Crystal & Symmetry & System & Theory & Remark & Result \\
\hline
KSnF3 & P21/m & - & r2SCAN & - & CBM effective mass 0.81 m0 \\
ordered CuAlTe0.5Se0.5S & P1 & - & PET-MAD-S 1.6 (machine-learned potential) & - & polycrystalline shear wave velocity 2.607 km s⁻¹; elastic-constant Debye temperature T_D 313.9 K \\
hcp Pb & P63/mmc & started as C2/m & LDA & without LO-TO splitting & highest optical phonon frequency at Γ 79 cm-1 \\
Au2SbTe & P-6m2 & - & r2SCAN & - & average volume per atom 24.3 Å³/atom \\
CuGaC4N4 & P-43m & -0.75% uniaxial strain along [111] & PBEsol & without LO-TO splitting & highest optical phonon frequency at Γ 2238 cm-1 \\
ordered SbTeSe0.25S0.75 & P1 & - & PET-OMAD-S+D3(BJ) (machine-learned potential) & doubtful & energy of mixing ΔE_mix (reference states: SbTeSe and SbTeS, both in space group C2/m) 3.515 meV atom⁻¹ \\
yuanjiangite (AuSn) & - & - & PBEsol & doubtful: the k-mesh, or the interpolation on it, may be too coarse; without LO-TO splitting & highest optical phonon frequency at Γ 163 cm-1 \\
Ti3C & Immm & - & PBEsol & - & frequency of the lowest Γ-point optical mode (negative values denote imaginary frequencies) 176.6 cm-1 \\
SbGaPAs & R3m & - & PBEsol & - & N(E) within ~0.2 eV of E_F 0.186 states/eV per atom \\
MoAs & P-6m2 & -2% uniaxial strain along [0001] & SevenNet-0 (machine-learned potential) & - & average volume per atom 16.4 Å³/atom \\
HfNb2N & P4/nmm & - & vdW-DF & - & formation energy from the elements -0.90 eV/atom \\
cubic perovskite rubidium tantalate & - & on the lattice of KTaO3 & LDA & without LO-TO splitting & highest optical phonon frequency at Γ 550 cm-1 \\
Li5AuO4 & C2/m & - & r2SCAN & - & formation energy from the elements -1.67 eV/atom \\
V2WNb2 & R-3m & - & SevenNet-l3i5 (machine-learned potential) & - & bulk modulus K 204 GPa \\
LaGa3O6 & Pc & - & PBEsol & - & computed energy gap 2.17 eV \\
NbZn2Ga & P4/mmm & - & PBEsol & - & frequency of the lowest Γ-point optical mode (negative values denote imaginary frequencies) 149.9 cm-1 \\
ZnSc2O & R3m & - & HSE06 & doubtful: it includes the strain energy of another functional's geometry & formation energy from the elements -1.54 eV/atom \\
chalcopyrite cadmium germanium diarsenide & I-42d & -3% uniaxial strain along [110] & SCAN & - & ΔE vs. the undeformed cell 5.760 meV atom⁻¹; uniaxial stress (tension positive) -2.507 GPa \\
In5N3As2 & R-3m & - & PET-OMat-S (machine-learned potential) & without LO-TO splitting & highest optical phonon frequency at Γ 397 cm-1 \\
Ge5SnS4Se2 & P-3m1 & - & PBEsol & - & shear modulus (VRH average) 47.48 GPa; modulus of elasticity (Hill average) 115.5 GPa; elastic stiffness constant C11 126.7 GPa; elastic stiffness constant C12 28.26 GPa; elastic stiffness constant C13 47.81 GPa; elastic stiffness constant C33 110.3 GPa \\
ordered BaSe0.25S0.5Te0.25 & Pmmm & - & r2SCAN & - & a 4.697 Å; cell length b 6.675 Å; c 9.419 Å; density ρ 4.611 g cm⁻³; average nearest-neighbor distance 3.287 Å; shortest S–X distance (X in the first shell) 3.298 Å \\
Hf2ScMn3Ge3 & Amm2 & - & PET-OMat-S (machine-learned potential) & - & polycrystalline shear wave velocity 2.749 km s⁻¹; elastic-constant Debye temperature T_D 360.3 K \\
ordered Zn0.75Cd0.25S & P-43m & - & r2SCAN & - & ε_s 8.8 \\
ordered Sr1.5Ca2.5RuN4 & P1 & - & AM05 & doubtful: it includes the strain energy of another functional's geometry & energy of mixing ΔE_mix (reference states: Ca4RuN4 and Sr4RuN4, both in space group P-1) 15.10 meV atom⁻¹ \\
ScBiS3 & R3c & - & BLYP & - & formation energy from the elements -1.26 eV/atom \\
YCuGa5 & P4/mmm & - & HSE06 & - & N(E) within ~0.2 eV of E_F 0.308 states/eV per atom \\
V4Mn2Ir5Ru & I4/mmm & - & HISS & - & N(E) within ~0.4 eV of E_F 0.304 states/eV per atom; electron spin polarization in an energy window around E_F 93.25 %; highest spin magnetic moment among all atomic sites 4.307 Bohr magnetons \\
ordered In0.375Ga0.625Sb & I-4m2 & - & r2SCAN & - & average lattice thermal conductivity at 300 K 14.03 W/(m·K); κ_L (⊥ c, 300 K) 14.25 W/(m·K); lattice contribution to the c-axis thermal conductivity at 300 K 13.60 W/(m·K); lattice thermal conductivity (κ_xx + κ_yy + κ_zz)/3 at 300 K with one isotope per element 14.16 W/(m·K) \\
MgAgBi & P4/nmm & - & WC & - & formation energy from the elements -0.15 eV/atom \\
In2Ga3BSb6 & Pmm2 & - & BEEF-vdW & doubtful: it includes the strain energy of another functional's geometry & formation energy from the elements 0.07 eV/atom \\
RhCu2 & I4/mmm & - & PBEsol & - & formation energy from the elements 0.08 eV/atom \\
double perovskite Ba2ScSbO6 & - & +2.25% biaxial strain in the (001) plane & PET-OMAD-S (machine-learned potential) & - & ΔE vs. the undeformed cell 11.81 meV atom⁻¹; average of the two in-plane principal stresses (tension taken as positive) 5.834 GPa \\